Q: What does HSE06-D3(BJ)//r2SCAN+rVV10 give for the reaction O-H* + MoF6 → O-MoF5* + HF at a full inhibitor layer of acetic acid (bound by AcOH + OH* → C2H3O2* + H2O; 3.4 per nm²), less one molecule per cell, on amorphous SiO2 with 4.1 OH per nm² (1.45 nm² cell) (remark: not checked against measurements; one patch of a glass that a learned potential made; the slab has a lower form)?
A: The transition-state energy relative to the separated reactants is 0.57 eV, the ΔE‡ (from the adsorbed state) is 0.81 eV, the ΔE, separated reactants → adsorbed products is -0.62 eV and the overall reaction energy, separated reactants to separated products is -0.22 eV.